Computed values

a-BN (sp²), reaction B-N + HBr → B-Br + H-N of one molecule with one B-N bond, at one 1.44 Å bond picked for a low transition state, with the attacked B bonded to 3 N, and the leaving N to 3 B at angles of 106° and 112° to the bond | PBE0-D3(BJ) on r²SCAN+rVV10 geometries (remark: the glass is a bond-switching model) | computed E_g (Γ point, unreacted cell without the molecule) 4.03 eV
α-cristobalite SiO2(101) with 4.9 single silanols per nm², band of the bend of OH bonded to Si (mixed with the Si-O stretch of OH bonded to Si; motion of the slab's own bonds; the higher in wavenumber of 2 such; one mode per cell) at the reacting site before the step O-MoOCl3* + H → O-MoOCl2* + HCl (earlier: MoOCl4 binds at O-H and loses Cl as HCl), 1.6 nm² cell | rev-vdW-DF2 (remark: such values missed their lab check in r2SCAN+rVV10) | harmonic frequency ω 965 cm-1
Cu (space group Fm-3m, cubic), Ni-S complex formed by replacing two Cu atoms with one Ni and one S, 108-site supercell, 3.66 Å apart, on lattice sites 3.57 Å apart, sharing 4 host neighbours | r2SCAN meta-GGA | minimum S-Cu distance 2.54 angstrom | off-center displacement of S 0.04 angstrom
Ti2AlN (space group P6_3/mmc, hexagonal), interstitial Cd diffusion | RPBE on r²SCAN geometries (remark: not checked against measurements) | migration barrier within the (001) plane 0.33 eV | upper bound on the 3D migration barrier 10.49 eV | solution energy at the highest saddle point, relative to bulk Cd 3.38 eV
W on Ga's site with added H near the interface of amorphous Al2O3 on β-Ga2O3(-201), 0.3 Å into the β-Ga2O3 from interface 1 | HISS (remark: one site in one model; one charge is only metastable; includes a wider rearrangement of the stack; its depth differs with its charge; not checked against measurements) | (0/-2) charge transition level above the VBM of β-Ga2O3 5.50 eV
amorphous indium gallium oxide with an atomic In:Ga ratio of 1:2, O atom (bonded to 2 In and 1 Ga; 3.43 Å from the defect) at an O vacancy holding two H (charge 0; as two H on metals; the missing O was bonded to 1 In and 2 Ga; nearest metals Ga at 2.0 Å, Ga at 2.2 Å, In at 2.3 Å, Ga at 2.8 Å and Ga at 3.5 Å) | HSE06 on r²SCAN geometries (remark: such values missed their lab check; a learned potential made the glass) | electric quadrupole coupling constant C_Q of the O-17 nucleus 4.85 MHz
gaseous Cu(dmae)2⁻, singlet, rearranged, anion of: bis(2-dimethylaminoethoxo)copper | ωB97X-D3(BJ) | Cu Hirshfeld charge 0.26 e
amorphous indium zinc oxide with an atomic In:Zn ratio of 2:1, Zn atom (bonded to 4 O; to 5 O without the defect; 3.48 Å from the defect) at an O vacancy holding two H (charge 0; as two H on metals; the missing O was bonded to 4 In; nearest metals In at 2.1 Å, In at 2.3 Å, In at 2.4 Å, In at 2.8 Å and Zn at 3.7 Å) | r2SCAN meta-GGA (remark: such values missed their lab check; a learned potential made the glass) | C_Q(⁶⁷Zn) 30.0 MHz | EFG asymmetry parameter η 0.19